Al1 Bi2 Lu1 O6 in #123 / MACE-MPA-0 (machine-learned potential) / lowest zone-center optical phonon frequency (negative if imaginary): -249.3 cm^-1
K1 La1 O6 Ti2 in #123, +2.4% shear, axes [100] and [001] / DFT-PBEsol / lowest zone-center optical phonon frequency (negative if imaginary): 35.92 cm^-1 / mean electronic dielectric constant ε_∞: 6.455 / polarization-averaged long-wavelength refractive index: 2.541
In2GaPAs2 in Imm2 / PET-OMat-S (machine-learned potential) / lowest zone-center optical phonon frequency (negative if imaginary): 51.17 cm^-1
rock-salt silver chloride in #225, under biaxial strain of +1.6% in the (111) plane / MACE-MPA-0 (machine-learned potential) / lowest zone-center optical phonon frequency (negative if imaginary): 78.00 cm^-1
SiGe in P-3m1, +2.4% biaxial strain in the (0001) plane, other dimensions held / PET-OMat-S (machine-learned potential) / lowest zone-center optical phonon frequency (negative if imaginary): 57.37 cm^-1
zinc telluride, under biaxial strain of +2% in the (111) plane / DFT-PBE / lowest zone-center optical phonon frequency (negative if imaginary): 157.4 cm^-1
WRu2Al in Fm-3m / PET-OMat-S (machine-learned potential) / lowest zone-center optical phonon frequency (negative if imaginary): 149.3 cm^-1
As1 Bi1 Li6 in #123 / MACE-MPA-0 (machine-learned potential) / lowest zone-center optical phonon frequency (negative if imaginary): 33.21 cm^-1